DFT results

| Formula | Case | Method | Remark | Minimum Sc-Mo internuclear distance [Å] | QTAIM (Bader) atomic charge of the Sc solute [e] | Change in grain boundary normal expansion with respect to the clean boundary [Å] |
|---|---|---|---|---|---|---|
| Sc at the Σ3 (112)[1-10] twin (coherent, symmetric tilt) in bcc Mo | replacing Mo, 2.74 solute atoms per nm² | DFT (r2SCAN) | the solute's site lies off the boundary plane | 2.80 | 1.38 | 0.06 |